DFT results

formula & symmetry & system & method & remark & result \\
\hline
GaAlBN$_3$ & P2$_1$, No. 4 & point defect Ge$_{B}$, 1 in every 6 substituted & LDA & - & total magnetization of the cell 0.926 μB; largest atomic spin magnetic moment 0.337 μB \\
PtSe$_2$Br$_2$ & - & point defect V$_{Br}^{0}$ in a sheet, 20-atom simulation cell & HSE & doubtful & E$_{vac}$ − E$_{VBM}$ 6.57 eV \\
(110) Ba$_2$Mg$_3$Pt$_2$ surface & C2/m, No. 12 & d$_{slab}$ = 4.0 Å & WC & - & near-Fermi-level density of states (DOS, window half-width ≈ 0.2 eV) 0.603 states/eV per atom \\
In$_5$Se$_8$ & I-4m2, No. 119 & point defect Pb$_{In}$ (6-fold site), 1 in every 10 substituted & SCAN+rVV10 & doubtful: the average over energy may be far from the value at the Fermi level itself, and can even change the other way & near-Fermi-level density of states (DOS, window half-width ≈ 0.4 eV) 0.625 states/eV per atom \\